Simulation summary

r²SCAN run on hexagonal TbCuGe in P63mc (remark: metallic, and in good metals electrons carry most of the heat) finished: B/G = 1.71, speed of longitudinal sound waves = 4.26 km/s, v_t = 2.44 km/s, average sound velocity = 2.71 km/s, characteristic Debye temperature Θ = 302 K, lower limit of lattice thermal conductivity = 0.71 W/(m·K)
r²SCAN run on orthorhombic TiRhZn in Cmcm (remark: metallic, and in good metals electrons carry most of the heat) finished: B/G = 2.56, speed of longitudinal sound waves = 5.63 km/s, v_t = 2.85 km/s, average sound velocity = 3.20 km/s, characteristic Debye temperature Θ = 388 K, lower limit of lattice thermal conductivity = 1.0 W/(m·K)
r2SCAN+rVV10 run on monoclinic C12H8Ag2N4 in C2/c finished: B/G = 3.03, speed of longitudinal sound waves = 4.51 km/s, v_t = 2.16 km/s, average sound velocity = 2.43 km/s, characteristic Debye temperature Θ = 335 K, lower limit of lattice thermal conductivity = 1.1 W/(m·K)
r2SCAN+rVV10 run on trigonal BaGaBi in P3m1 finished: B/G = 1.81, speed of longitudinal sound waves = 3.04 km/s, v_t = 1.71 km/s, average sound velocity = 1.90 km/s, characteristic Debye temperature Θ = 176 K, lower limit of lattice thermal conductivity = 0.35 W/(m·K)
r²SCAN run on monoclinic NaBa2ReN4 in P21/m finished: B/G = 2.37, speed of longitudinal sound waves = 3.86 km/s, v_t = 2.01 km/s, average sound velocity = 2.25 km/s, characteristic Debye temperature Θ = 254 K, lower limit of lattice thermal conductivity = 0.63 W/(m·K)
r²SCAN run on AgIr5S8 in F-43m (remark: metallic, and in good metals electrons carry most of the heat) finished: B/G = 4.39, speed of longitudinal sound waves = 4.43 km/s, v_t = 1.85 km/s, average sound velocity = 2.09 km/s, characteristic Debye temperature Θ = 239 K, lower limit of lattice thermal conductivity = 0.66 W/(m·K)
r²SCAN run on tetragonal BaSr4Ca in P4/mmm (remark: metallic, and in good metals electrons carry most of the heat) finished: B/G = 1.92, speed of longitudinal sound waves = 2.76 km/s, v_t = 1.53 km/s, average sound velocity = 1.71 km/s, characteristic Debye temperature Θ = 133 K, lower limit of lattice thermal conductivity = 0.22 W/(m·K)
r²SCAN run on tetragonal Ir2NiSi in I4/mcm (remark: metallic, and in good metals electrons carry most of the heat) finished: B/G = 2.57, speed of longitudinal sound waves = 5.27 km/s, v_t = 2.67 km/s, average sound velocity = 2.99 km/s, characteristic Debye temperature Θ = 379 K, lower limit of lattice thermal conductivity = 1.1 W/(m·K)
r²SCAN run on tetragonal CaMgAg2 in P4/mmm (remark: metallic, and in good metals electrons carry most of the heat) finished: B/G = 2.27, speed of longitudinal sound waves = 3.91 km/s, v_t = 2.06 km/s, average sound velocity = 2.31 km/s, characteristic Debye temperature Θ = 247 K, lower limit of lattice thermal conductivity = 0.58 W/(m·K)
r²SCAN run on monoclinic In5Ga2Sn2 in C2/m (remark: metallic, and in good metals electrons carry most of the heat) finished: B/G = 4.52, speed of longitudinal sound waves = 2.70 km/s, v_t = 1.12 km/s, average sound velocity = 1.26 km/s, characteristic Debye temperature Θ = 127 K, lower limit of lattice thermal conductivity = 0.31 W/(m·K)
r²SCAN run on triclinic ThV2O7·2H2O in P-1 finished: B/G = 2.08, speed of longitudinal sound waves = 4.64 km/s, v_t = 2.51 km/s, average sound velocity = 2.80 km/s, characteristic Debye temperature Θ = 366 K, lower limit of lattice thermal conductivity = 1.0 W/(m·K)
r²SCAN run on cubic YZrRu4 in F-43m (remark: metallic, and in good metals electrons carry most of the heat) finished: B/G = 3.86, speed of longitudinal sound waves = 5.38 km/s, v_t = 2.36 km/s, average sound velocity = 2.67 km/s, characteristic Debye temperature Θ = 309 K, lower limit of lattice thermal conductivity = 0.85 W/(m·K)
r²SCAN run on RhPt4 in R-3m (remark: metallic, and in good metals electrons carry most of the heat) finished: B/G = 3.29, speed of longitudinal sound waves = 4.32 km/s, v_t = 2.01 km/s, average sound velocity = 2.26 km/s, characteristic Debye temperature Θ = 273 K, lower limit of lattice thermal conductivity = 0.76 W/(m·K)
r²SCAN run on orthorhombic AgMg2F5 in Cmcm finished: B/G = 2.53, speed of longitudinal sound waves = 5.26 km/s, v_t = 2.68 km/s, average sound velocity = 3.00 km/s, characteristic Debye temperature Θ = 386 K, lower limit of lattice thermal conductivity = 1.1 W/(m·K)
r2SCAN+U run on monoclinic FeAsO4 in P21/c finished: B/G = 2.02, speed of longitudinal sound waves = 5.63 km/s, v_t = 3.07 km/s, average sound velocity = 3.43 km/s, characteristic Debye temperature Θ = 439 K, lower limit of lattice thermal conductivity = 1.2 W/(m·K)
r²SCAN run on Rh3CuZn4 in I4/mmm (remark: metallic, and in good metals electrons carry most of the heat) finished: B/G = 2.46, speed of longitudinal sound waves = 5.24 km/s, v_t = 2.69 km/s, average sound velocity = 3.01 km/s, characteristic Debye temperature Θ = 381 K, lower limit of lattice thermal conductivity = 1.1 W/(m·K)